| compound | case | functional | remark | ΔG of the second intermediate vs. separated reactants (bond intact, new ligand other than H2O on the metal, 25 °C) [kJ/mol] |
|---|---|---|---|---|
| Ga-As bond breaking by HBr(aq) in GaAs modeled as a Ga(OH)$_{2}$(H$_{2}$O)-AsH$_{2}$ cluster | 3 extra explicit H2O, [preassociated etchant] = 1 M, via initial coordination of the entering group to the metal | LC-ωPBE-D3(BJ)/SMD//B3LYP-D4 | this method missed its lab check; includes the metal's uptake of water; the metal may hold too few waters | -19.0 |